First-principles data

Formula & Symmetry & Theory & Remark & Energy of mixing from AsP5 and AsBi5 in the Cm structure [meV/atom] \\
\hline
AsBi$_3$P$_2$ & No. 8 & rVV10 & doubtful: the cell and its end members may not have kept one structure & 52.47 \\